DFT results

- PtVGeSi (Pm), +3% biaxial strain in the (001) plane, other dimensions held: GGA-PBEsol mean nearest-neighbour distance 2.505 angstrom, shortest Pt–neighbor distance in the first coordination shell 2.400 angstrom, maximum first-shell bond length around platinum 3.358 angstrom
- YSc4N5 (R-3m): PET-OMAD-S (machine-learned potential) lowest optical phonon frequency at Γ (imaginary shown as negative) 116.5 cm-1
- Cr2PAs (Pmn21), +3% uniaxial strain along [010]: GGA-PBE unit-cell parameter a 3.100 angstrom, lattice parameter b 5.701 angstrom, lattice parameter c 6.073 angstrom, density 6.496 g cm⁻³, mean nearest-neighbour distance 2.351 angstrom, shortest P–neighbor distance in the first coordination shell 2.308 angstrom
- CdZn₄SSe₄ (R3m): GGA-PBE hole conductivity effective mass (directional harmonic mean) 0.311 m0, polycrystalline shear modulus in the Voigt-Reuss-Hill approximation 20.43 GPa, E_VRH 54.62 GPa, elastic stiffness coefficient c11 88.69 GPa, elastic stiffness coefficient c12 41.06 GPa